Task: estimate the WC result for the Ge_As defect in B3As2Sb [I-4m2] (1 in 10) (remark: doubtful: it includes the strain energy of another functional's geometry).
Answer: substitution energy 0.73 eV

Task: estimate the HSE06 result for a (100) slab of GeS2 (germanium(IV) sulfide) [Fdd2] (11.9 Å film) (remark: doubtful: the cells may differ in a second way, such as a distortion that only some of them made, so their differences needn't come from the stated change).
Answer: theoretical smallest direct gap 2.863 eV